The Zn_In defect in cubic indium oxide (charge +1, spin 1, on the In site with 6 O at a mean 2.19 Å, about C2 symmetry, nucleus: In with 6 O at 2.12 to 2.27 Å, 2.27 Å from the atom with the most spin, mean of 2 alike) was studied in r²SCAN on HSE06 geometries (remark: a lower, rearranged state exists; the isotropic part lacks core polarization), where its ¹¹⁵In isotropic hyperfine constant equals -27.1 MHz and its ¹¹⁵In dipolar hyperfine coupling T (A∥ = A_iso + 2T) equals -1.06 MHz. Within r²SCAN on HSE06 geometries, a V_In-V_O pair in IGZO (InGaZnO4) (P2/m, no. 10) (Ga and Zn ordered in rows, charge 0, spin 1/2, on the In site with 6 O at a mean 2.19 Å and the O site with 3 In and 1 Zn at a mean 2.12 Å, about Cs symmetry, nucleus: In with 6 O at 2.09 to 2.26 Å, 2.22 Å from the atom with the most spin, mean of 2 alike) (remark: the isotropic part lacks core polarization) is found to have a ¹¹⁵In isotropic hyperfine constant of -81.7 MHz and a ¹¹⁵In dipolar hyperfine coupling T (A∥ = A_iso + 2T) of -2.44 MHz. Within r²SCAN on HSE06 geometries, the P_i defect in indium phosphide (InP) (charge +2, spin 1/2, about C3v symmetry, nucleus: In with 4 P at 2.53 to 2.75 Å, 5.04 Å from the atom with the most spin, mean of 3 alike) (remark: this charge is never the stable one; the isotropic part lacks core polarization; in a test radical the isotropic part was over 25% off the all-electron value) is found to have a ¹¹⁵In isotropic hyperfine constant of 7.09 MHz and a ¹¹⁵In dipolar hyperfine coupling T (A∥ = A_iso + 2T) of 2.23 MHz.